First-principles data

formula  space group  case  method  remark  result
c-Si  -  nearest-neighbor $\mathrm{Pt_{Si}}$–$\mathrm{Sn_{Si}}$ pair, charge 0, atom: Sn with 3 Si at 2.56 Å and 1 Pt at 2.58 Å, part of the defect  HSE06 ΔSCF on r2SCAN geometries  such values missed their lab check, which had only other elements; the ground state's spin is unsure; one k-point can split like atoms by about 0.3 eV  Sn 3d BE shift referenced to the tin-on-silicon defect with charge 0 0.32 eV
zinc-blende InP  #216  nearest-neighbor $\mathrm{Be_{In}}$–$\mathrm{Sn_{In}}$ pair, charge 0, atom: Sn with 4 P at 2.53 to 2.55 Å, part of the defect  r2SCAN ΔSCF  such values missed their lab check, which had only other elements; one k-point can split like atoms by about 0.3 eV  Sn 3d BE shift referenced to the tin-on-indium defect with charge +1 -0.28 eV; initial-state Sn 3d binding-energy shift with respect to the Sn_In defect with charge +1 -0.28 eV; final-state contribution to the Sn 3d core-level shift relative to Sn on the In site in charge state +1 0.00 eV
baddeleyite-type HfO$_{2}$  -  nearest-neighbor $\mathrm{Ba_{Hf}}$–$\mathrm{Sn_{Hf}}$ pair, charge -2, atom: Sn with 6 O at 1.95 to 2.17 Å, part of the defect  PBEsol ΔSCF on r2SCAN geometries  such values missed their lab check, which had only other elements  Sn 3d BE shift referenced to the tin-on-hafnium defect with charge 0 -0.46 eV